| Compound | System | Functional | Remark | Nearest-neighbour distance dNN of C (neighbour: O), charge +4 [Å] | Magnitude of the C displacement from its lattice site for defect charge +4 [Å] | Nearest-neighbour distance dNN of C (neighbour: O), charge +1 [Å] | Magnitude of the C displacement from its lattice site for defect charge +1 [Å] |
|---|---|---|---|---|---|---|---|
| monoclinic ZrO2 | substitutional C impurity at the Zr site | r²SCAN | this charge state isn't settled | 1.27 | 1.23 | 1.28 | 1.31 |